Simulation summary

(101)-oriented alpha-cristobalite SiO2 with 4.9 Q3 Si-OH surface sites per nm², band of the antisymmetric deformation of CH3 bonded to Si (6 modes per cell) at the reacting site before the step O-SiMe3* + WF6 → O-WF5* + SiMe3F (earlier: SiMe3(NMe2) binds at O-H and loses NMe2 as HNMe2), 1.6 nm² cell by DFT (PBEsol) (remark: such values missed their lab check in r2SCAN+rVV10) → intensity-weighted ⟨ν̃_harm⟩ 1389 cm-1